DFT results

hybrid DFT (HSE06) run on orthorhombic RuAuO₃ (Pmmm) finished: E_form = -0.39 eV per atom
rVV10 run on monoclinic Sr₃La₃AlGa₂Si₃ (C2) (remark: doubtful: it includes the strain energy of another functional's geometry) finished: E_form = -0.50 eV per atom
vdW-DF3-opt2 run on trigonal In₅AlAs₃P₃ (P3m1) finished: E_form = -0.23 eV per atom
SevenNet-0 (machine-learned potential) run on tetragonal cadmium diarsenide (I4₁22) finished: E_form = -0.10 eV per atom; vs measured: formation enthalpy = -17.5 kJ/mol (tetragonal, 298 K)
rSCAN run on cubic Li₂AuI (Fm3̄m) finished: E_form = -0.64 eV per atom
SevenNet-l3i5 (machine-learned potential) run on monoclinic HgBi₂F₈ (C2/m) finished: E_form = -2.18 eV per atom
DFT (r2SCAN) run on trigonal Nb₅VC₆ (P3̄m1) finished: E_form = -0.65 eV per atom
DFT (r2SCAN) run on KNa2Au3SbAs (R3m) finished: E_form = -0.50 eV per atom
r²SCAN+D3(BJ) run on cubic Ra₂ZrSnO₆ (Fm3̄m) (remark: doubtful: it includes the strain energy of another functional's geometry) finished: E_form = -3.03 eV per atom
r²SCAN+SOC run on tetragonal ScAg₅Si (P4/mmm) finished: E_form = 0.07 eV per atom
LAK run on CdHfN2 (I-42d) (remark: doubtful: it includes the strain energy of another functional's geometry) finished: E_form = -1.01 eV per atom
r²SCAN+SOC run on tetragonal Y₂IrPdC (P4/mmm) finished: E_form = -0.79 eV per atom
MS2 run on tetragonal Sn₂PbSi (I4̄2d) (remark: doubtful: it includes the strain energy of another functional's geometry) finished: E_form = 0.22 eV per atom
PET-OMAD-S (machine-learned potential) run on tetragonal YCuS₂ (P4̄2₁m) finished: E_form = -1.39 eV per atom
SevenNet-l3i5 (machine-learned potential) run on hexagonal YNi₃Ag₂ (P6/mmm) finished: E_form = -0.10 eV per atom
TM run on tetragonal CaMgAg (I4mm) finished: E_form = -0.12 eV per atom